1. hafnon (HfSiO4), B replacing Si paired with Al replacing Si (B_Si–Al_Si): DFT (r2SCAN) (remark: the host may rearrange around Al_Si–B_Si(+1); Al_Si–B_Si can rearrange into a lower defect) transition level ε(+1/0) measured from the VBM -0.11 eV